Simulation summary

Formula, Symmetry, Case, Functional, E_vac − EF [eV]
Tb16B4Br23(11-1), C2/m, "top layer Br (out of 3 Br), then Br, Br and Tb", r²SCAN+rVV10, 4.2
Pt5SnSi, P4/mmm, "(100) surface, ending in half a plane of Pt2Sn over Pt3Si", r²SCAN, 4.7
Cu2HgIn2S5, Cm, "(100) surface, ending in half a plane of HgS over CuS", r²SCAN, 5.8
Fe3Rh4Zn, R-3m, "(10-11) surface, ending in half a plane of Zn over Rh", r²SCAN, 4.3
C15 Fe2Hf(111), Fd-3m, "top layer half a layer of Hf, then 3 Fe", r²SCAN, 3.4
Pd2MnSn, Fm-3m, "(110) surface, ending in Pd2MnSn over Pd2MnSn", r²SCAN, 4.5
SnAu3Mg2La3(010), Amm2, "top layer Mg, then LaAuSn", r²SCAN, 3.4
LaB2C2(101), P4/mbm, "top layer La, then BC", r²SCAN, 2.1